DFT results

Task: estimate the r²SCAN result for Y2Sc4Ga3N3 (space group C2/c, #15).
Answer: DOS at EF 0.21 per eV per atom

Q: What does r²SCAN give for TiTa5Sn2 (space group P-4m2, #115)?
A: The DOS at EF is 1.11 per eV per atom.

Q: What does r²SCAN give for Sc4O (space group Cmce, #64)?
A: The DOS at EF is 0.79 per eV per atom.

Q: What does r²SCAN give for Ca2AgIn (space group Fm-3m)?
A: The DOS at EF is 0.59 per eV per atom.

Task: estimate the r²SCAN result for Co5Pt6Cu (space group Cmmm).
Answer: DOS at EF 0.67 per eV per atom

Q: What does r²SCAN give for Hf6MoSb2 (space group P-62m, #189)?
A: The DOS at EF is 0.55 per eV per atom.

Task: estimate the r²SCAN result for Ba2Pd4Ge3Sb (space group P-4m2).
Answer: DOS at EF 0.52 per eV per atom

Q: What does r²SCAN give for Ta2WMn (space group Fm-3m, #225)?
A: The DOS at EF is 0.49 per eV per atom.

Task: estimate the r²SCAN result for Pt3In2 (space group P63/mmc, #194).
Answer: DOS at EF 0.14 per eV per atom

Q: What does r²SCAN give for CaLa2Ag9 (space group R-3m, #166)?
A: The DOS at EF is 0.63 per eV per atom.

Q: What does r²SCAN give for Ti3Mn2Pt (space group P4/mmm, #123)?
A: The DOS at EF is 0.27 per eV per atom.

Q: What does r²SCAN give for CeAu4Cd2 (space group I4/mmm, #139)?
A: The DOS at EF is 0.44 per eV per atom.

Task: estimate the r²SCAN result for Ca4AgIn (space group P21/m, #11).
Answer: DOS at EF 0.67 per eV per atom

Q: What does r²SCAN give for V3Pd6Pt2 (space group P-1, #2)?
A: The DOS at EF is 0.87 per eV per atom.

Task: estimate the r²SCAN result for LaMgRh2Ga2 (space group P-3m1, #164).
Answer: DOS at EF 0.38 per eV per atom

Q: What does r²SCAN give for Ca2Pt3AuSi4 (space group P-4m2, #115)?
A: The DOS at EF is 0.36 per eV per atom.